Simulation summary

| compound | symmetry | system | theory | remark | result |
|---|---|---|---|---|---|
| IrO2 | - | (100) film, t ≈ 11 Å, outermost O atoms replaced with Se | LDA | - | density of states within about 0.2 eV of the Fermi level 0.673 states/eV per atom |
| Sc2Ni2Sn | P4/mbm, #127 | - | r2SCAN | - | density of states within about 0.2 eV of the Fermi level 0.602 states/eV per atom |
| GaBi | P4/nmm, #129 | - | LDA | doubtful | density of states within about 0.2 eV of the Fermi level 0.240 states/eV per atom |
| FeCoNi | Imm2 | (100) surface, 3.6 Å film | LDA | doubtful | density of states within about 0.2 eV of the Fermi level 1.329 states/eV per atom; spin polarisation near the Fermi level -70.11 %; largest spin moment on one atom 2.704 μB |
| Li | - | (11-20) film, t ≈ 8 Å, outermost Li atoms replaced with Ag | LDA | - | density of states within about 0.2 eV of the Fermi level 0.348 states/eV per atom |
| half-Heusler MgPtSb | - | - | PBEsol | - | density of states within about 0.2 eV of the Fermi level 0.424 states/eV per atom; mean Fermi velocity 7.873 10⁵ m/s |
| Co3NiCu2 | C2/m, #12 | (100)-oriented surface, 6.2 Å slab | PBE | - | density of states within about 0.2 eV of the Fermi level 1.289 states/eV per atom; spin polarisation near the Fermi level -80.66 %; largest spin moment on one atom 1.823 μB |
| Ti2Ag | - | (001) film, about 12 Å thick, with Zr for the outermost Ti | LDA | - | density of states within about 0.2 eV of the Fermi level 1.110 states/eV per atom |
| Pt3NiAl6 | P3m1, #156 | (11-20)-oriented surface, 4.2 Å slab | PBEsol | - | density of states within about 0.2 eV of the Fermi level 0.583 states/eV per atom |
| CoNiCuSn | P21/m, #11 | - | r2SCAN | - | density of states within about 0.2 eV of the Fermi level 0.594 states/eV per atom; spin polarisation near the Fermi level -31.28 %; largest spin moment on one atom 1.709 μB |
| CuNi3 | - | (111) film, film thickness ~8 Å | AM05 | - | density of states within about 0.2 eV of the Fermi level 1.425 states/eV per atom; spin polarisation near the Fermi level -72.73 %; largest spin moment on one atom 0.570 μB |
| SnGe | Pmma | (001) surface, 18.8 Å film, hydrogen-capped | RPBE | doubtful | density of states within about 0.2 eV of the Fermi level 0.051 states/eV per atom |